Compound & Symmetry & Theory & Remark & ΔE (vs. Fm$\bar{3}$m phase) [meV/atom] \\
\hline
Na$_{2}$S (sodium sulphide) & P6$_{3}$/mmc & r2SCAN & doubtful: it includes the strain energy of another functional's geometry & 94.18 \\
Pb$_{2}$ZrNbO$_{6}$ & P4mm & revPBE & doubtful: it includes the strain energy of another functional's geometry & -3.75 \\
Ba$_{2}$BiTaO$_{6}$ & R$\bar{3}$ & PBEsol & doubtful: it includes the strain energy of another functional's geometry & -19.74 \\
Rb$_{2}$S (rubidium sulphide) & Pnma & PBEsol & - & 18.72 \\